rVV10 predicts that Sb substituting for S in Pt₂TaSSe₅ [No. 156] (sublattice concentration 1/4) has a density of electronic states g(E) within roughly 0.4 eV on either side of the Fermi level of 0.350 states/eV per atom.

r2SCAN+SOC predicts that ordered Sn₀.₅Ge₀.₅ [No. 160] has a density of electronic states g(E) within roughly 0.4 eV on either side of the Fermi level of 0.045 states/eV per atom.

GGA-PBEsol gives a neutral Sn interstitial in InSnSe3 [P-1] (30-atom cell) (remark: doubtful: the average over energy may be far from the value at the Fermi level itself, and can even change the other way) a density of electronic states g(E) within roughly 0.4 eV on either side of the Fermi level of 0.216 states/eV per atom.

HISS gives a neutral interstitial H atom in TaHf₅C₂ [No. 156] (32 atoms/cell) a density of electronic states g(E) within roughly 0.4 eV on either side of the Fermi level of 0.485 states/eV per atom.

AM05 gives AgPt₆W [No. 123] a density of electronic states g(E) within roughly 0.4 eV on either side of the Fermi level of 0.718 states/eV per atom.

MS-B86bl predicts that C substituting for N (next to 3 Al and 1 Mo) in AlMoN₂ [No. 156] (doped with 25% carbon) has a density of electronic states g(E) within roughly 0.4 eV on either side of the Fermi level of 0.431 states/eV per atom.

DFT-LDA predicts that Bi substituting for In in In₂Ba₄O [No. 141] (sublattice concentration 1/8) has a density of electronic states g(E) within roughly 0.4 eV on either side of the Fermi level of 0.451 states/eV per atom.

DFT-LDA predicts that InTl₂Hg₃Y₃Mg₃ [No. 44] has a density of electronic states g(E) within roughly 0.4 eV on either side of the Fermi level of 0.329 states/eV per atom.

DFT-LDA predicts that a neutral Zn vacancy (site 5 of 6) in GaZn₈Mg₃ [No. 8] (36 atoms/cell) has a density of electronic states g(E) within roughly 0.4 eV on either side of the Fermi level of 0.283 states/eV per atom.

r²SCAN predicts that Ti substituting for Y (site 2 of 3) in Y₅Ge₂O₁₂ [No. 12] (sublattice concentration 1/10) (remark: doubtful) has a density of electronic states g(E) within roughly 0.4 eV on either side of the Fermi level of 0.454 states/eV per atom and a total magnetization of the cell of 0.977 μ_B.

r2SCAN+rVV10 gives a neutral Cl vacancy in TcF₂Cl₂ [No. 65] (30 atoms/cell) a density of electronic states g(E) within roughly 0.4 eV on either side of the Fermi level of 0.762 states/eV per atom.

HSE gives WMo2AlN4 [P3m1] a density of electronic states g(E) within roughly 0.4 eV on either side of the Fermi level of 0.432 states/eV per atom.